Calculated properties

monoclinic Cs$_2$MnI$_4$ in P2$_1$/m, #11 by r2SCAN+U+rVV10 -> ΔE$_{hull}$ 5 meV atom⁻¹, volumetric mass density 4.23 g/cm^3, SOC-corrected formation energy -1.393 eV/atom